First-principles data

Crystal	Case	Method	Remark	Harmonic free energy of adsorption at 10 Pa (200 °C) [eV]	Harmonic free energy of adsorption at 10 Pa (300 °C) [eV]	Harmonic free energy of adsorption at 10 Pa (400 °C) [eV]
CH3CHCHCCH* on Mo(321)	-	optB88-vdW//rev-vdW-DF2	the same calculation in rev-vdW-DF2 missed its lab check on binding energies	-2.88	-2.56	-2.25
N2H4* on Ru(10-15)	-	RPBE//rev-vdW-DF2	the same calculation in rev-vdW-DF2 missed its lab check on binding energies	0.08	0.33	0.58
CH3CH2CH3(ads) on Si-terminated WSi2(112), tetragonal phase	-	rev-vdW-DF2	this method missed its lab check on binding energies	0.74	0.95	1.16
CH3F adsorbed on N/Ti-terminated TiN(100)	-	r2SCAN+rVV10//rev-vdW-DF2	the same calculation in rev-vdW-DF2 missed its lab check on binding energies	0.58	0.78	0.99
CH3NC(CH3)NCH2* on Al-terminated RuAl(100)	-	r2SCAN+rVV10//rev-vdW-DF2	the same calculation in rev-vdW-DF2 missed its lab check on binding energies	-1.91	-1.60	-1.29
HN(CH3)2–TiSi2(131) adsorption system (Strukturbericht C54 substrate, Si/Ti termination, Miller indices in the a < b < c setting)	-	rev-vdW-DF2	this method missed its lab check on binding energies	-0.42	-0.18	0.07
HF* on tetragonal MoSi2(110) (Mo/Si termination)	-	r2SCAN+rVV10//rev-vdW-DF2	the same calculation in rev-vdW-DF2 missed its lab check on binding energies	0.54	0.74	0.94
BH2N(C(CH3)(NCH3))(CH3) surface species on iridium (111)	-	r2SCAN+rVV10//rev-vdW-DF2	the same calculation in rev-vdW-DF2 missed its lab check on binding energies; a bond is so stretched that an adsorbate may be little more than its pieces; some starts fell apart, so it may be short-lived	-1.94	-1.59	-1.26
SiH2(CH3)2* on Co(0001)	-	r2SCAN+rVV10//rev-vdW-DF2	the same calculation in rev-vdW-DF2 missed its lab check on binding energies; some starts fell apart, so it may be short-lived	0.71	0.92	1.13
SiCl2F2* on Si-terminated Mo3Si(110)	-	optB88-vdW//rev-vdW-DF2	the same calculation in rev-vdW-DF2 missed its lab check on binding energies	0.76	1.00	1.23
Al(acac)(CH3)2/Rh(211)	acac: acetylacetonate	r2SCAN+rVV10//rev-vdW-DF2	the same calculation in rev-vdW-DF2 missed its lab check on binding energies; some starts fell apart, so it may be short-lived; the slab's lower magnetic state isn't used	-1.38	-1.07	-0.77
adsorbed AlH(CH3)Br on Al/Sc-terminated Al3Sc(111)	-	r2SCAN+rVV10//rev-vdW-DF2	the same calculation in rev-vdW-DF2 missed its lab check on binding energies; some starts fell apart, so it may be short-lived	-0.64	-0.38	-0.12